hybrid DFT (HSE06) gives the (11-20) surface of SrSnSi3O9 in P-6c2 (ending in SiO2 over O, from the bulk band edges) an ionisation energy of 9.07 eV.
DFT (r2SCAN) gives a (001)-oriented orthorhombic Mn<sub>2</sub>WB<sub>4</sub> surface in Immm, No. 71 (outermost layer Mn, subsurface B) a vertical relaxation of surface manganese (negative towards the centre of the slab) of 0.06 Å.
hybrid DFT (HSE06) gives a (001) slab of triclinic calcium magnesium diphosphate (CaMgP<sub>2</sub>O<sub>7</sub>) in P-1, No. 2 (outermost layer 2 O, subsurface O, from the bulk band edges) an electron affinity χ of 1.42 eV.
PBE0 gives a Mg<sub>Zr</sub>-Sr<sub>Zr</sub> pair in monoclinic zirconium oxide (remark: the host may rearrange around Mg_Zr–Sr_Zr(0); the host may rearrange around Mg_Zr–Sr_Zr(-2)) a (2-/0) CTL above the VBM of 1.51 eV.
PBE0 gives N on O's site next to a vacancy of O in InGaZnO4 in P2/m (an ordered alloy) a complex binding energy for N<sub>O</sub><sup>0</sup> + Va<sub>O</sub><sup>2+</sup> → (N<sub>O</sub>-Va<sub>O</sub>)<sup>2+</sup> (positive means attraction) of -0.05 eV, a complex binding energy for N<sub>O</sub><sup>-</sup> + Va<sub>O</sub><sup>2+</sup> → (N<sub>O</sub>-Va<sub>O</sub>)<sup>+</sup> (positive means attraction) of 1.05 eV and a complex binding energy for N<sub>O</sub><sup>-</sup> + Va<sub>O</sub><sup>0</sup> → (N<sub>O</sub>-Va<sub>O</sub>)<sup>-</sup> (positive means attraction) of 0.36 eV.
DD-RSH-CAM gives a Pt<sub>Ca</sub> center in monoclinic SnPtCa<sub>2</sub>O<sub>6</sub> in P2<sub>1</sub>/c, No. 14 (remark: further charges may be stable) a (+/2+) CTL above the VBM of 1.35 eV, a (+/2+) CTL below the CBM of 2.35 eV, a (0/+) CTL above the VBM of 1.98 eV and a (0/+) CTL below the CBM of 1.72 eV.
r2SCAN+U gives the (10-11) surface of NiF3 in R-3 (ending in half a plane of Ni over F, from the bulk band edges) (remark: The electron affinity lies outside the usual range, so it may be wrong) an electron affinity χ of 9.33 eV.
r2SCAN with HSE06 band edges predicts that F on O's site in K4SnO4 in P-1 (site 2i at 0.03 0.8 0.88) (remark: further charges may be stable) has a zero-phonon line energy E<sub>ZPL</sub> for capture of a hole by the defect with charge -1 of 3.13 eV, a Franck-Condon shift d<sub>FC</sub> for capture of a hole by a center of charge -1 of 1.19 eV, a vertical emission energy for radiative hole capture by the -1 state of 1.94 eV and a spectral width of the emission at T = 300 K (h⁺ capture, initial q = -1) of 0.63 eV.